We ran PET-OMAD-S (machine-learned potential) on triclinic AlIn5P5As (space group P1) and found that its ΔE_f is -0.25 eV/atom.
We ran HSE06@PBE on a sheet of monoclinic HfSeS (space group Cm) (number of layers: 2) and found that its ionisation energy is 6.37 eV.
We ran SevenNet-l3i5 (machine-learned potential) on the (100) surface of NiSi2 (space group I4/mcm) (11.0 Å film) and found that its surface energy γ is 0.98 J m⁻².
We ran PBEsol on CoFe (space group P2/c) and found that its minimum distance between any two atoms is 2.413 Å.
We ran r2SCAN on Hf2Sn2TeS3Se4 (space group P1) and found that its V/N is 32.5 Å^3/atom.
When orthorhombic In2PBr(100) (space group Pmn2_1) (6.2 Å thick film) is calculated with PET-OMAD-S (machine-learned potential), the surface energy γ is 0.35 J m⁻².
When orthorhombic TiMo(010) (space group Cmmm) (7.0 Å thick film) is calculated with LDA, the surface energy γ is 2.52 J m⁻².
We ran PBEsol on tetragonal MnNiZn2(110) (space group P4/mmm) (7.4 Å thick film) and found that its N(E) within ~0.2 eV of E_F is 0.680 states/eV per atom, its spin polarization P close to the Fermi level is -29.01 % and its maximum site-projected spin moment is 3.113 Bohr magnetons.
We ran LAK on trigonal ordered MoS0.25Se1.75 (space group P3m1) and found that its calculated width of the largest electronic gap close to E_F is 0.701 eV and its calculated occupied-unoccupied gap is 0.701 eV.
We ran PBE on cubic YPb3(111) (space group Pm-3m) (17.0 Å thick film) and found that its electron work function is 3.73 eV.
When the (11-20) surface of InGaN2 (space group P3m1) (6.8 Å film) is calculated with PET-OMAD-S+D3(BJ) (machine-learned potential), the surface energy γ is 1.75 J m⁻².
We ran PBE+D3 on a neutral In vacancy in AgInSTe (space group R3m) (28-atom cell) and found that its N(E) within ~0.4 eV of E_F is 0.411 states/eV per atom.